First-principles data

Compound & Symmetry & Method & Remark & Energy of mixing from TiVWCo9 and TiVWFe9 in the R3m structure [meV/atom] \\
\hline
TiVWFeCo8 & Cm & r²SCAN & doubtful: it includes the strain energy of another functional's geometry & 20.47 \\